At the r²SCAN + one-dimensional multiphonon theory with HSE06 coupling level, a substitutional silicon impurity at the hafnium site adjacent to a hydrogen interstitial defect (Si_Hf–Hᵢ) in monoclinic HfO₂ in P2₁/c, No. 14 (spin-polarized, total moment 1 μB at charge state 0 and 0 μB at charge state -1) (remark: one charge is never the lowest (negative U); one vibration describes it poorly; such values missed their lab check badly, and real capture can be far faster) shows a direct multiphonon-emission cross section for conduction-band electron capture at 300 K, q = 0 of 1.7e-15 cm².